monoclinic zirconia, carbon interstitial (C_i), charge +1, spin 1/2, about C1 symmetry, nucleus: O with 3 Zr at 2.02 to 2.13 Å, 2.56 Å from the atom with the most spin
functional: DD-PBE0 on HSE06 geometries
remark: this charge is never the stable one
isotropic ¹⁷O hyperfine coupling a: -7.24 MHz
axial ¹⁷O hyperfine coupling b (A∥ = a + 2b): -2.29 MHz
net spin on the atom (in its Voronoi cell): 0.014 electrons

gas-phase dissociative ionization e⁻ + SiF3(OMe) → SiF2(OMe) + F⁺ + 2 e⁻
functional: r2SCAN-D4//ωB97X-D3(BJ)
remark: not checked against measurements
thermochemical threshold energy at 0 K: 24.38 eV

O vacancy with added H near the amorphous HfO2/amorphous InGaZn4O7 interface, 0.6 angstroms inside the InGaZn4O7 (amorphous) from interface 1
functional: DFT-r2SCAN
remark: one site in one model; the passivant doesn't stay bonded at the defect; its depth differs with its charge; this method missed its lab check
O-H bond length (charge state +3): 0.977 Å
harmonic O-H stretch wavenumber (charge state +3): 3539 cm-1
anharmonic O-H stretch wavenumber (charge state +3): 3313 cm-1
harmonic O-D stretch wavenumber (charge state +3): 2577 cm-1
anharmonic O-D stretch wavenumber (charge state +3): 2457 cm-1

amorphous indium gallium zinc oxide with an atomic ratio of In:Ga:Zn = 2:1:3, O atom (bonded to 3 In; to 3 In and 1 Zn without the defect; 3.38 Å from the defect) at interstitial H (charge -1; as a hydroxyl; nearest metals Zn at 2.5 Å, Zn at 2.5 Å, Zn at 2.6 Å, In at 2.7 Å and In at 2.7 Å)
functional: DFT-r2SCAN
remark: not checked against measurements; a learned potential made the glass; metals trap two of the electrons, and in HSE06 such forms are almost never as stable as charge +1; includes a lasting rearrangement of the glass; without the cell's charged background, about 0.2 eV higher per unit of positive charge; with the core hole its sign may differ
initial-state O 1s binding-energy shift (relative to its element's mean in the defect-free film): -0.36 eV
initial-state O 1s binding-energy shift (relative to the same atom without the defect): -0.26 eV

wurtzite Al0.75Sc0.25N with Ga on 16.7% of the cation sites, (0001) film at +2% biaxial strain, one quasi-random Al28Sc12Ga8N48 cell, uniform polarization reversal through the layered hexagonal structure
functional: HSE06 on r2SCAN+rVV10 geometries
remark: not checked against measurements
switching barrier: 208.5 meV per formula unit

zinc- and oxygen-doped cubic rocksalt Al0.75Sc0.25N (2.08% of cation sites and 2.08% of anion sites, respectively), no applied stress, one SQS realization with cell contents Al35Sc12ZnN47O
functional: HSE06 on r2SCAN+rVV10 geometries
remark: this method missed its lab check
calculated band gap (counting any defect levels): 3.10 eV

monoclinic HfO2 (space group P21/c), Al on Hf's site next to interstitial F, charge -1, spin 1/2, about C1 symmetry, nucleus: O with 3 Hf at 2.06 to 2.13 Å, 2.49 Å from the atom with the most spin
functional: r2SCAN on HSE06 geometries
remark: this charge is never the stable one; the sign means little, as η is near 1
quadrupole coupling eQVzz/h of ¹⁷O: -0.90 MHz

a (111) superlattice of perovskite SrTiO3 and CaHfO3, 2 and 2 cation planes in turn, stress-free, space group R3, pseudocubic axes a ≤ b ≤ c, single domain at 0 K and fixed strain
functional: DFT-PBEsol
remark: the same calculation in r2SCAN+rVV10 missed its lab check; the cell is polar, so this may be a frozen ferroelectric's response; omits the quantum motion that keeps real SrTiO3 non-polar
permittivity between fields of ±1 MV/cm (normal to the layers): 36.8
polarization induced by 1 MV/cm (normal to the layers, in the stiffer sense): 3.03 μC/cm²
energy density stored at 1 MV/cm (normal to the layers, in the stiffer sense): 1.48 J/cm³
polarization induced by 1 MV/cm (normal to the layers, in the softer sense): 3.31 μC/cm²
energy density stored at 1 MV/cm (normal to the layers, in the softer sense): 1.67 J/cm³

gaseous SnMe3(NC4H8), name: trimethyl(pyrrolidino)tin
functional: binary-encounter-Bethe (BEB) theory on Hartree-Fock orbitals with an ωB97M-V threshold
remark: not checked against measurements
total electron-impact ionization cross section at 8 eV: 0.0925 Å²
total electron-impact ionization cross section at 10 eV: 0.540 Å²
total electron-impact ionization cross section at 12 eV: 1.28 Å²
total electron-impact ionization cross section at 15 eV: 3.44 Å²
total electron-impact ionization cross section at 20 eV: 9.09 Å²
total electron-impact ionization cross section at 30 eV: 17.2 Å²

I substituting for one W atom at a depth of 3.1 Å in Si-terminated tetragonal WSi2(112)
functional: RPBE on rescaled rev-vdW-DF2 geometries
remark: the same calculation in rev-vdW-DF2 missed its lab check on pure metals; metastable, as a structure with a displaced host atom lies over 1 eV lower
substitution energy (I taken from gaseous HI minus ½ H2, W returned to solid W): 6.55 eV

alpha-quartz silica (space group P3_221), vacancy on the oxygen sublattice (VO), minimum-energy configuration at every charge state
functional: DFT-r2SCAN
remark: not checked against measurements
lowest principal value of the elastic dipole (positive if it expands the crystal) (charge 0): -8.9 eV
middle principal value of the elastic dipole (positive if it expands the crystal) (charge 0): 0.7 eV
highest principal value of the elastic dipole (positive if it expands the crystal) (charge 0): 2.1 eV

reaction RuO(dmbd)* → Ru(dmbd)* + O* on Ru(0001), dmbd: 2,3-dimethylbutadiene
functional: r2SCAN+rVV10//rev-vdW-DF2
remark: the same calculation in rev-vdW-DF2 missed its lab check
activation barrier from the adsorbed reactant: 0.14 eV

beta-silicon nitride (space group P6_3/m), chromium dopant on a silicon site (CrSi), charge +1, spin 1/2, about Cs symmetry, nucleus: Si with 4 N at 1.72 to 1.76 Å, 3.11 Å from the atom with the most spin, mean of 2 alike
functional: DFT-HSE06
remark: the isotropic part lacks core polarization
principal ²⁹Si hyperfine value (smallest in size): -2.16 MHz
principal ²⁹Si hyperfine value (middle in size): -2.75 MHz
principal ²⁹Si hyperfine value (largest in size): -4.38 MHz

isolated B⁰–As⁰ atom pair, lowest of the calculated electronic states
functional: scalar-relativistic r2SCAN
highest occupied orbital energy (0.1 Å apart): -2.54 eV
highest occupied orbital energy (0.125 Å apart): -2.59 eV
highest occupied orbital energy (0.15 Å apart): -3.08 eV
highest occupied orbital energy (0.2 Å apart): -3.40 eV
highest occupied orbital energy (0.25 Å apart): -3.34 eV
highest occupied orbital energy (0.3 Å apart): -3.29 eV

2H-WSe2 (space group P63/mmc), interstitial H next to interstitial H, 2H polytype, at the measured lattice, charge 0, Ci but nearly C2h symmetry, local vibrational mode: the 2nd highest of 5, mainly a rattling of the whole H2 molecule
functional: DFT-PBEsol
harmonic wavenumber: 671 cm-1

argutite (germanium dioxide), antimony dopant on a germanium site (SbGe), charge +1, atom: Ge with 6 O at 1.85 to 1.91 Å, 2.9 Å from the defect
functional: DFT-r2SCAN
Bader charge of Ge (ground state): 2.59 e
change in the Bader charge of Ge (from the perfect crystal): 0.01 e

4H-SiC(0001), with one H on each top Si atom, after replacing 9.2 H per nm² by F, 0.98 nm² slab cell
functional: rev-vdW-DF2//r2SCAN+rVV10
remark: a rebuilt layer, which a real surface needn't reach; on the hexagonally stacked one of this polytype's two terraces; r2SCAN+rVV10 missed its lab check on level shifts
shift of the vacuum level from the unmodified surface (against the potential deep in the slab): 1.57 eV

gaseous AuMe2(PMe3), name: dimethyl(trimethylphosphine)gold
functional: B2GP-PLYP-D3(BJ)//ωB97X-D3(BJ)
remark: not checked against measurements; an electronic state is unsure
anion vertical detachment energy (the anion is in loosely held pieces): 3.56 eV

intermediate in the aqueous cleavage of the Si-O bond of Si(OCH3)2(CH2CH2CH3)-OCH3 by acid hydrolysis with H3O⁺, 3 further explicit waters, etchant at 1 mol/L, associative path; at this point: adduct
functional: B3LYP-D4/C-PCM
Si-O distance (bond to the leaving group): 2.174 Å

the Σ21 (541)[-111] symmetric tilt grain boundary in bcc Nb
functional: PBEsol + Landauer transport
remark: the same calculation in r2SCAN missed its lab check
specific resistance: 0.503 fΩ m²
mean electron reflection probability: 48.7 %
Landauer conductance per area: 0.9692 ×10¹⁵ S/m²

gas-phase reaction CoCp(CO)(OH2) → CoCp(OH2) + CO
functional: ωB97M-V//PBE0-D3(BJ)
remark: this method missed its lab check; a ground state's spin is unsure
bond dissociation enthalpy at 298 K: 121.9 kJ/mol
Gibbs energy of reaction at 298 K and 1 bar: 78 kJ/mol
Gibbs energy of reaction at 500 K and 1 bar: 48 kJ/mol
Gibbs energy of reaction at 700 K and 1 bar: 18 kJ/mol

YCo2Si2 (space group I4/mmm)
functional: DFT-r2SCAN
remark: not checked against measurements
product ρλ of resistivity and mean free path (constant mean free path, along a): 18.4 ×10⁻¹⁶ Ω m²
product ρλ of resistivity and mean free path (constant mean free path, along c): 10.9 ×10⁻¹⁶ Ω m²
product ρλ of resistivity and mean free path (constant mean free path, averaged over directions): 14.9 ×10⁻¹⁶ Ω m²

gas-phase reaction CoCp(CO) + SiH3OH → CoH(OSiH3)Cp(CO), second reactant: a molecular model of a lone silanol, in its smallest model; surface modeled: silica
functional: transition-state theory with Eckart tunneling on CCSD(T)//ωB97X-D3(BJ)
remark: not checked against measurements; needs a change of spin, so may be far slower; its basis overbinds saddles with such heavy atoms, so the barrier is probably too low
log10 of the rate constant in cm³ molecule⁻¹ s⁻¹ (100 °C, singlet path, high-pressure limit): -20.2
log10 of the rate constant in cm³ molecule⁻¹ s⁻¹ (200 °C, singlet path, high-pressure limit): -19.3
log10 of the rate constant in cm³ molecule⁻¹ s⁻¹ (300 °C, singlet path, high-pressure limit): -18.7
log10 of the rate constant in cm³ molecule⁻¹ s⁻¹ (400 °C, singlet path, high-pressure limit): -18.2

CNH* → NH* + C* on Ir(111)
functional: rev-vdW-DF2
remark: not checked against measurements
reaction energy (each species adsorbed separately): -0.30 eV